Simulation summary

compound  case  method  remark  transition level above valence band (+1/-1) [eV]  transition level below conduction band (+1/-1) [eV]
chalcopyrite CdSb<sub>2</sub>Si  Si-site P  r2SCAN+rVV10 with HSE06 band edges  further charges may be stable  0.65  0.28